Simulation summary

Calculations on monoclinic Ag3V4O12 (P2/c) with r²SCAN+U yield an E_f of -1.77 eV atom⁻¹.
Calculations on monoclinic LuIn7Si8O28 (C2) (no spin) with r²SCANh yield an E_f of -2.65 eV atom⁻¹.
With r²SCAN, we obtain for Mg3Hf2In3 (P4/mmm) an E_f of -0.14 eV atom⁻¹.
With vdW-DF3-opt2, we obtain for As2Te2Se (R-3m) an E_f of -0.06 eV atom⁻¹.
With r²SCAN, we obtain for CsCl-type SrCd (no spin) an E_f of -0.34 eV atom⁻¹.
With r²SCAN, we obtain for monoclinic Cu2CdGeTeSe3 (Cm) an E_f of -0.36 eV atom⁻¹.
Calculations on rutile SnO2 (P42/mnm) with r²SCAN yield an E_f of -1.87 eV atom⁻¹. In the lab, it shows a formation enthalpy of -580.74 kJ/mol (cassiterite, 298 K).
With r²SCAN, we obtain for orthorhombic Ta3Mo2Os (Cmmm) an E_f of -0.36 eV atom⁻¹.
Calculations on Nb36N37 (P-6m2) (no spin) with r²SCAN yield an E_f of -1.26 eV atom⁻¹.
Calculations on CrB-type ScSi (Cmcm) with r²SCAN yield an E_f of -0.87 eV atom⁻¹.
Calculations on YTh3N (Pm-3m) with r²SCAN yield an E_f of -0.66 eV atom⁻¹.
Calculations on monoclinic Bi7InSb8O32 (C2) with r²SCAN yield an E_f of -1.50 eV atom⁻¹.